[r²SCAN] NiGe/Ga₂AsSb(110) interface: interface energy = 0.867 J/m²
[r2SCAN+rVV10] AcH₂(110)/GaAs(110) (remark: this method failed a lab check: work of separation): work of separation = 1.75 J/m²